* zincblende gallium phosphide in F$\bar{4}$3m, cubic, applied [110]–[001] shear of +4.5%: PBEsol direction-averaged hole mass m$_h$ (harmonic mean) 0.218 m_e, energy difference ΔE with respect to the unstrained lattice 8.613 meV/atom, shear stress 3.049 GPa [observed: unstrained GaP (F-43m): hole mass 0.5 m_e (mean value)]
* cubic KCaZrBiO$_6$ in F$\bar{4}$3m, cubic: RPBE (remark: doubtful) direction-averaged hole mass m$_h$ (harmonic mean) 1.419 m_e
* HfZrSe4 in P21/m, -1% uniaxial strain along [100]: PBE direction-averaged hole mass m$_h$ (harmonic mean) 0.296 m_e, energy difference ΔE with respect to the unstrained lattice 0.583 meV/atom, uniaxial stress (tension positive) -0.733 GPa
* orthorhombic ordered Sn$_{0.5}$Ge$_{0.1}$Si$_{0.4}$ in Imm2, orthorhombic: LDA (remark: doubtful: the gap is so narrow that the bands may be inverted) direction-averaged hole mass m$_h$ (harmonic mean) 0.064 m_e
* trigonal indium gallium phosphide In$_2$GaP$_3$ in P3m1, trigonal, +1.5% (0001) biaxial strain: GLLB-SC direction-averaged hole mass m$_h$ (harmonic mean) 0.204 m_e
* orthorhombic ordered Sr$_{0.5}$Ca$_{0.5}$HfO$_3$ in Cmmm, orthorhombic: r²SCAN+D3(BJ)-ATM (remark: doubtful) direction-averaged hole mass m$_h$ (harmonic mean) 0.685 m_e
* tetragonal sodium aluminum telluride NaAlTe$_2$ in I4/mcm, tetragonal: PBE (remark: doubtful) direction-averaged hole mass m$_h$ (harmonic mean) 0.657 m_e
* tetragonal KNiPS$_4$ in P4$_2$/mnm, tetragonal, +1% (001) biaxial strain: TPSS (remark: doubtful) direction-averaged hole mass m$_h$ (harmonic mean) 4.635 m_e